Formula, Space group, Functional, Result
Pd8Pt2Cu, C2/m, DFT (r2SCAN), magnitude of the Pd spin magnetic moment with spin-orbit coupling 0.00 Bohr magnetons; magnitude of the Pt spin magnetic moment with spin-orbit coupling 0.00 Bohr magnetons; net spin magnetic moment including spin–orbit interaction 0.00 μB per formula unit
MgInAlF6, P312, GW (G0W0 from r2SCAN), calculated minimum direct energy gap 7.53 eV; spectral weight of the quasiparticle peak at the VBM 0.84; quasiparticle renormalization factor Z at the CBM 0.86; calculated energy gap including spin-orbit interaction 7.32 eV; calculated E_g^dir (with SOC) 7.51 eV